We ran r2SCAN on r2SCAN+rVV10 geometries on substitutionally Ta-doped HfS2 (P-3m1, 11.1% of Hf sites, 1.7×10²¹ cm⁻³) (bulk layered compound, periodic impurities in the neutral charge state, lattice vectors from r2SCAN+rVV10 before doping, SOC off) (remark: not checked against measurements) and found that its Ta character at the bottom of the conduction band is 31 % and its CBM spin splitting (minority − majority) is 0.212 eV.